formula; functional; remark; log10 of the forward rate constant in s⁻¹ (200 °C); log10 of the forward rate constant in s⁻¹ (300 °C); log10 of the forward rate constant in s⁻¹ (400 °C); log10 of the backward rate constant in s⁻¹ (300 °C, per site at unit coverages)
elementary step cyclo[C(CH(CH3)2)CH2CH2CH(CH3)CH2CH2]* -> cyclo[C(CH(CH3)2)CH2CH2CH(CH3)CH2CH]* + H* on the Ru(10-11) surface; harmonic transition-state theory on r2SCAN+rVV10//rev-vdW-DF2; the same calculation in rev-vdW-DF2 missed its lab check on barriers; 13.0; 13.0; 13.1; 4.8